Simulation summary

Compound & Symmetry & System & Functional & Remark & Result \\
\hline
a free-standing (111) film of 6 cation layers cut from monoclinic (P21/c) HfO2 & - & bare, doped with 1 Si for Hf per 49 Å² cell, dopants in the middle layers & one-shot HSE06 on r²SCAN+rVV10 orbitals and geometries & not checked against measurements; the k-mesh can miss a band edge & IE (higher-E$_{vac}$ face) 7.91 eV; ionisation energy I measured to the lower of the slab's two vacuum levels 7.62 eV; electron affinity of the surface with the higher vacuum level 2.28 eV; electron affinity of the surface with the lower vacuum level 1.99 eV; calculated E$_{gap}$ (counting any surface states) 5.63 eV \\
HfO$_{2}$($\bar{1}$11) (monoclinic, hydroxylated, 2.3 terminal OH nm⁻² + 2.3 bridging OH nm⁻²) & - & Zr atom (in H2O2Zr; bonded to 2 O, and to 2 O of the surface) of the adsorbed product of the step O-H* + O-Zr(OH)3* → (O)2Zr(OH)2* + H2O (earlier: ZrCl4 binds at O-H and loses Cl as HCl, then H2O replaces the grafted group's Cl with OH, releasing HCl (three times)), at a coverage of 0.76/nm² & PBEsol ΔSCF on r²SCAN+rVV10 geometries & not checked against measurements; the product may have lower forms; less sure for a transition metal in a compound & XPS chemical shift of Zr 3d5/2 vs. Zr bonded to 4 Cl in ZrCl$_{4}$(g) -2.34 eV \\
amorphous mixed oxide of indium, gallium and zinc in the atomic proportions 4:2:3 & - & In atom (with a share of the trapped electrons; neighbours O at 2.09, 2.10 and 2.15 Å; nearest metal In at 2.88 Å; 1.86 Å from the defect) at an O vacancy with one H 2.8 Å away (charge -1; as H on metal; the missing O was bonded to 3 In; the metals nearest to the vacant site are In at 1.9 Å, In at 2.0 Å, In at 2.5 Å, In at 3.1 Å and In at 3.2 Å) & LAK ΔSCF on r²SCAN geometries & not checked against measurements; a learned potential made the glass; metals trap two of the electrons, and in HSE06 such forms are almost never as stable as charge +1; without the cell's charged background, about 0.2 eV higher per unit of positive charge & E$_{B}$(In 3d) − ⟨E$_{B}$(In 3d, defect-free film)⟩ -0.38 eV \\
Ru(0001), with a quarter layer of O in hcp hollows (2×2) & - & C atom (bonded to H and 2 C; one of 4 alike) of intact adsorbed benzotriazole, coverage 0.99 per nm² & PBEsol ΔSCF on r²SCAN+rVV10 geometries & not checked against measurements & core-level C 1s binding-energy shift (relative to C bonded to H and 2 C in gaseous benzotriazole, a mean over 4 such atoms, after adding the adsorbate-free surface's work function) -1.37 eV \\
gaseous nPrCOOH & - & name: butyric acid & binary-encounter-Bethe (BEB) theory on G0W0 levels//ωB97X-D3(BJ) & not checked against measurements & total EI cross section (100 eV) 13.5 Å²; total EI cross section (200 eV) 11.1 Å²; total EI cross section (500 eV) 6.66 Å²; total EI cross section (1000 eV) 4.08 Å² \\
ligand redistribution WO2Cl2(g) + SiH(CH3)3(g) → WH(O)2Cl(g) + SiCl(CH3)3(g) & - & - & ωB97M-V//ωB97X-D3(BJ) & - & Eckart tunneling correction factor for the highest transition state at 100 °C 1; Eckart tunneling correction factor for the highest transition state at 200 °C 1; Eckart tunneling correction factor for the highest transition state at 300 °C 1; Eckart tunneling correction factor for the highest transition state at 400 °C 1 \\
Ga dangling bond back-bonded to three N atoms near the interface of SiO$_{2}$ on the polar faces of GaN & - & 0.7 Å into the GaN from interface 1, the Ga face, (0001), of GaN against SiO2, total charge 0, reaction: among the atoms of Ga-H + H′2, a step that breaks Ga-O, Ga-H and H-H and forms Ga-H and H-H & HSE06 hybrid DFT & one path at one site in one model; the products have a lower arrangement; not checked against measurements & final-state energy E$_{FS}$ measured from the neutral passivated site and gas-phase H$_{2}$ at infinite separation 0.63 eV \\
HfZrO4 & Pc & C on O's site next to Ta on Hf's site, polar orthorhombic phase, Hf and Zr in alternate (001) planes, charge -1, on the O site with 2 Hf at 2.12 to 2.24 Å and 2 Zr at 2.15 to 2.26 Å, atom: Ta with 1 C at 1.94 Å and 6 O at 2.00 to 2.29 Å, part of the defect & HSE06 ΔSCF on r²SCAN geometries & such values missed their lab check, which had only other elements; the frozen core may make Ta's shifts 10 to 20% too large & Ta 4f binding energy minus that of tantalum substituting for hafnium in charge state +1 -2.02 eV \\
H interstitial in an amorphous In-Ga mixed oxide (In:Ga = 1:1 by moles of metal) & - & 180-atom supercell, sample 7, E$_{F}$ at the CBM, referenced to ½H$_{2}$ & HISS & a learned potential made the glass; not checked against measurements & formation energy at the most stable site in charge state -1 (hydride only at charge -1) 0.47 eV \\
gas-phase reaction between WBr5 and SiHCl yielding the insertion product W(SiHBrCl)Br4 & - & - & ωB97X-D3(BJ) & the bond is only partly broken in the product & product W-Br distance for the bond that was broken 2.81 Å; Mayer's bond order for the ruptured tungsten-bromine bond in the reaction product 0.37; length of the new tungsten–silicon bond in the reaction product 2.49 Å; MBO of the newly formed W–Si bond in the product 0.84; length of the new silicon–bromine bond in the reaction product 2.25 Å; MBO of the newly formed Si–Br bond in the product 0.98 \\
interstitial O$_{2}$ in amorphous Ga-Zn-O (Ga:Zn = 2:1) & - & charge state 0, S = 1 O$_{2}$ molecule, metal coordination number 0 for both O atoms & r2SCAN meta-GGA & a learned potential made the glass & highest harmonic vibrational frequency of the defect atoms (host fixed) 1593 cm^-1; mean Bader charge on those oxygen atoms -0.04 e \\
4-atom Re cluster on bare CoSi$_{2}$(111), ending in a Si-Co-Si trilayer & - & before reaction with the surface & r²SCAN+rVV10 & this method missed its lab check; a much lower form counts as reacted only by a slightly stretched bond; rests on an intact structure that is metastable against reacting with the surface; the program warned about an electronic state; the flat form isn't level & ΔE(upright or heaped − flat-lying) -0.03 eV \\
elementary step MoOCl$_{3}$* → MoCl$_{3}$* + O* on CO-covered Mo(110) with 10.7 preadsorbed CO per nm² & - & surface cell area 1.12 nm² & harmonic transition-state theory on r²SCAN+rVV10//rev-vdW-DF2 & the same calculation in rev-vdW-DF2 missed its lab check on clean surfaces' barriers; the saddle has no imaginary mode on a rigid slab; an earlier saddle may be higher; may be too fast, as any rise to the separated fragments isn't counted & decadic logarithm of the reactive sticking coefficient at 300 °C in the absence of blocking by the layer 0.0 \\
the transition state of the gas-phase ligand exchange GeH4 + SiH2I2 → GeH3I + SiH3I & - & singlet path & ωB97X-D3(BJ) & - & magnitude of the imaginary wavenumber 218 cm^-1; r_Ge–Si (extra reactant–reactant bond) 2.95 Å; Ge-Si Mayer bond order (extra bond between the reactants) 0.21; Hirshfeld group charge Q of the atoms originating from the first reactant 0.23 e \\
reaction Al(N(CH3)2)3* → Al(N(CH3)2)2* + N(CH3)2* on Al/Cu-terminated θ-CuAl2(101) & - & - & harmonic transition-state theory on r²SCAN+rVV10//rev-vdW-DF2 & the same calculation in rev-vdW-DF2 missed its lab check on barriers & log₁₀ of the forward rate constant k$_{f}$ (s⁻¹) at 200 °C 8.0; log₁₀ of the forward rate constant k$_{f}$ (s⁻¹) at 300 °C 8.9; log₁₀ of the forward rate constant k$_{f}$ (s⁻¹) at 400 °C 9.5; log10 of the reverse rate constant in s⁻¹ at 300 °C, per site at unit coverages 7.9; log10 of the reactive sticking probability at 300 °C 0.0 \\
α-Ga$_{2}$O$_{3}$:Cl (R-3c) with Cl_O on 4.17% of O sites, 2.6×10²¹ cm⁻³ & - & neutral dopants in a periodic supercell, undoped r2SCAN lattice parameters, without SOC & HSE06 on r²SCAN geometries & this method missed its lab check & E$_{F}$ relative to the VB edge 6.329 eV; electron optical mass 0.506 m_0; unscreened Drude plasma energy 2.66 eV \\
ZnTe & F-43m & P on Zn's site, charge +1, no free-carrier scattering, 1e20 defects/cm³ & PBEsol (partly with r²SCAN force constants) + T-matrix and Boltzmann transport & the same calculation in r2SCAN missed its lab check on dopants that give free carriers; the defect's scattering is probably a little low; from a small supercell, whose images affect the defect strongly & lattice thermal conductivity at room temperature with defect scattering from force-constant changes only 7.59 W/(m·K) \\
wurtzite GaN & P63mc & B on Ga's site next to interstitial Ga, charge 0, spin 1/2, about Cs symmetry, nucleus: Ga with 3 N at 1.94 to 1.95 Å and 1 B at 2.00 Å, 2.99 Å from the atom with the most spin & r²SCAN on HSE06 geometries & the isotropic part lacks core polarization; in a test radical the isotropic part was over 25% off the all-electron value & gallium-69 contact hyperfine constant 719 MHz; b(⁶⁹Ga) (axial hf term, A∥ = a + 2b) 45.1 MHz \\
amorphous silicon nitride with excess silicon and 13 at.% incorporated H (SiN:H, simulated as Si$_{52}$N$_{56}$H$_{16}$) & - & reaction Si-H + HBr → Si-Br + H2 of one molecule with one Si-H bond, at a representative 1.48 Å bond, Si site with 1 H, 2 N and 1 Si, departing H bonded to 1 Si & transition-state theory on r²SCAN+rVV10 & not checked against measurements; the glass is a bond-switching model; other bonds change too; the highest of 3 saddles; rough, as the saddle's unstable mode wasn't resolved; a higher saddle may lie on the way; no tunnelling or back reaction & decadic logarithm of the rate in s⁻¹, normalised per bond, with the dissolved molecules in equilibrium with 1 bar of gas at 400 °C -9.2; decadic logarithm of the rate in s⁻¹, normalised per bond, with the dissolved molecules in equilibrium with 1 bar of gas at 900 °C -3.1 \\
protolysis reaction Ga(CH$_{3}$)$_{3}$(g) + CH$_{3}$C(O)OH(g) → Ga(CH$_{3}$C(O)O)(CH$_{3}$)$_{2}$(g) + CH$_{4}$(g) & - & - & transition-state theory with Eckart tunneling on ωB97M-V//ωB97X-D3(BJ) & this method missed its lab check on rates; overstated, as the saddle lies below the reactants & log10 rate constant (cm3 molecule-1 s-1, 100 °C, high-P limit) -11.4; log10 rate constant (cm3 molecule-1 s-1, 200 °C, high-P limit) -12.1; log10 rate constant (cm3 molecule-1 s-1, 300 °C, high-P limit) -12.5; log10 rate constant (cm3 molecule-1 s-1, 400 °C, high-P limit) -12.8 \\
the reaction CHCHCHCHCHCH* → CHCHCHCHCCH* + H* on W(110) & - & - & harmonic transition-state theory on optB88-vdW//rev-vdW-DF2 & the same calculation in rev-vdW-DF2 missed its lab check on barriers & log₁₀ of the forward rate constant k$_{f}$ (s⁻¹) at 200 °C 11.8; log₁₀ of the forward rate constant k$_{f}$ (s⁻¹) at 300 °C 12.0; log₁₀ of the forward rate constant k$_{f}$ (s⁻¹) at 400 °C 12.1; log10 of the reverse rate constant in s⁻¹ at 300 °C, per site at unit coverages 3.4 \\
[AsO(C$_{2}$H$_{4}$NO$_{2}$)$_{2}$(OH)$_{2}$]⁻(aq) & - & trigonal bipyramidal, singlet, ligand bound by 2 amine N; ligand, in any protonation state: glycinate & ωB97M-V/SMD//B3LYP-D4 with no outer waters & - & minimum As–N(amine) Wiberg bond order 0.44; greatest As–amino N bond order (Wiberg) to the ligand 0.45; Wiberg index of the arsenic–oxo bond 1.12; Wiberg bond order of the As–hydroxide bond 0.79 \\
Rh(acac)(CO)$_{2}$(ads) on Rh(100) & - & acac: acetylacetonate & RPBE//rev-vdW-DF2 & the same calculation in rev-vdW-DF2 missed its lab check on binding energies & harmonic-oscillator adsorption free energy at 10 Pa, 200 °C 0.19 eV; harmonic-oscillator adsorption free energy at 10 Pa, 300 °C 0.52 eV; harmonic-oscillator adsorption free energy at 10 Pa, 400 °C 0.84 eV \\
Ge (germanium) & - & complex of a substitutional antimony dopant and a substitutional phosphorus dopant (Sb$_{\mathrm{Ge}}$–P$_{\mathrm{Ge}}$), at the measured lattice, charge 0, atom: P with 3 Ge at 2.34 to 2.35 Å, part of the defect & r²SCAN ΔSCF & such values missed their lab check, which had only other elements; one k-point can split like atoms by about 0.3 eV & P 2p binding energy minus that of phosphorus substituting for germanium in charge state +1 -1.44 eV; initial-state contribution to the P 2p core-level shift relative to substitutional P on the Ge site in charge state +1 -1.39 eV; final-state screening term in ΔE$_{B}$(P 2p) relative to P_Ge(q = +1) -0.05 eV \\